Simulation summary

| crystal | space group | case | functional | mass-weighted displacement ΔQ between charge states 0 and -1 [amu^½ Å] | largest atom displacement on changing charge state, 0/-1 [angstrom] |
|---|---|---|---|---|---|
| monoclinic HfO2 | P21/c | Hg on Hf's site, net spin 0 μB at charge 0 and 1 μB at charge -1 | DD-r2SCAN | 5.60 | 0.87 |